DFT results

According to MACE-MPA-0 (machine-learned potential), AlGa3O6 [#8] (ε_[001] = +1.5%, uniaxial) has an energy relative to the unstrained cell of 1.649 meV/atom and a uniaxial stress, positive in tension of 3.299 GPa.
At the PBE+D3(BJ) level, HfGe2TiO8 [Pmm2] (+2% uniaxial strain along [010]) shows an energy relative to the unstrained cell of 2.228 meV/atom and a uniaxial stress, positive in tension of 3.456 GPa.
According to MACE-MPA-0 (machine-learned potential), NbTaTiC3 [#156] (+0.75% (10-10) biaxial strain) has an energy relative to the unstrained cell of 2.385 meV/atom and a mean in-plane stress, positive in tension of 4.624 GPa.
At the GFN1-xTB (tight binding) level, InGa3P3Sb [Pmm2] (+2.4% uniaxial strain along [100]) shows an energy relative to the unstrained cell of 3.625 meV/atom and a uniaxial stress, positive in tension of 1.965 GPa.